{"compound": "freestanding HfO2 membrane with (001) faces and 6 cation layers, derived from the polar oIII polymorph (Pca2_1)", "system": "polar axis c, 1×2 cell, with 2 × (OH⁻ added on the positive face and H⁺ added on the negative face), doped with 1 Ce for Hf per 52 Å² cell, dopants in the middle layers", "method": "r2SCAN on r2SCAN+rVV10 geometries", "remark": "not checked against measurements; includes a lasting rearrangement of the host", "solution energy (taking up fluorite CeO2 and giving off monoclinic HfO2) [eV per Ce]": 0.498}